hybrid DFT (HSE06) gives a V_P[0] center (site 2 of 8) in Al4 Ga1 In3 P8 (space group Pm) (32-atom cell, from the pure elements) (remark: doubtful: it includes the strain energy of another functional's geometry) a defect formation energy of 4.04 eV. SevenNet-0 (machine-learned potential) gives a V_Ge[0] center in a sheet of Ge1 Te1 (36-atom cell, Ge-rich) a defect formation energy of 0.54 eV. SG4 predicts that a V_Te[0] center (site 3 of 4) in ordered Cd0.75Zn0.25Te (space group Pm) (32-atom cell, from the pure elements) has a defect formation energy of 2.48 eV. DFT (r2SCAN) predicts that a V_Sn[0] center in Bi2 Cd1 Sn1 (space group I-42d) (32-atom cell, from the pure elements) has a defect formation energy of 1.58 eV. SevenNet-0 (machine-learned potential) predicts that a V_N[0] center (next to 3 In, 2 Sc and 1 Y) in In3 N6 Sc2 Y1 (space group Cm) (24-atom cell, from the pure elements) has a defect formation energy of 2.22 eV. DFT (PBEsol) gives a V_O[0] center (next to 1 Li and 1 Nb) in Ba3 Li1 Nb2 O9 (space group P-3m1) (30-atom cell, from the pure elements) a defect formation energy of -0.38 eV. DFT (PBEsol) predicts that a neutral Ba interstitial in BaPbSn2O6 (space group Pmm2) (40-atom cell, from the pure elements) has a defect formation energy of 4.14 eV. DFT (r2SCAN) gives a V_Sc[0] center (next to 1 S and 5 Se) in ordered Sc2S0.5Se2.5 (space group C2/m) (30-atom cell, from the pure elements) a defect formation energy of 6.43 eV. MACE-MPA-0 (machine-learned potential) predicts that a V_Pd[0] center (site 2 of 3) in Au1 In6 Pd5 (space group P2/m) (24-atom cell, from the pure elements) (remark: doubtful) has a defect formation energy of 0.73 eV. DFT (PBEsol) predicts that a V_Te[0] center (site 1 of 4) in Be1 Cd2 Mg1 Te4 (space group Cm) (48-atom cell, from the pure elements) (remark: doubtful: it relaxed to a cell whose proportions differ from the given one's by over 8%) has a defect formation energy of 2.88 eV. r²SCAN+SOC predicts that a v_W[0] center (site 3 of 3) in N6 V1 W5 (space group P-6m2) (48-atom cell, from the pure elements) (remark: doubtful: it includes the strain energy of another functional's geometry) has a defect formation energy of -1.40 eV. hybrid DFT (HSE06) predicts that a V_Nb[0] center (next to 4 Mo and 4 Nb) in Mo1 Nb3 (space group P4/mmm) (32-atom cell, Mo-rich) (remark: doubtful: it includes the strain energy of another functional's geometry) has a defect formation energy of 3.59 eV. hybrid DFT (HSE06) predicts that a neutral vanadium-on-W antisite in C4 Ti2 V1 W1 (space group R-3m) (32-atom cell, from the pure elements) (remark: doubtful: it includes the strain energy of another functional's geometry) has a defect formation energy of -1.22 eV. PET-OMAD-S (machine-learned potential) predicts that a V_Pt[0] center (4-fold site) in Ge4 Pd1 Pt3 Y2 (space group P-4m2) (30-atom cell, from the pure elements) has a defect formation energy of 1.63 eV. hybrid DFT (HSE06) predicts that a V_Ca[0] center in Ca1 O6 Ta2 (space group C2/m) (36-atom cell, from the pure elements) has a defect formation energy of 11.88 eV. DFT (r2SCAN) gives a V_Ga[0] center in Ga2 Mg1 Zn6 (space group Immm) (27-atom cell, from the pure elements) a defect formation energy of -0.14 eV.